With r²SCAN+rVV10, we obtain for BiAu2La5 [I4/mcm, no. 140] a bulk modulus of 52 GPa.
With G0W0 with spin-orbit coupling, we obtain for K3SbO [Cm] a calculated band gap of 2.08 eV.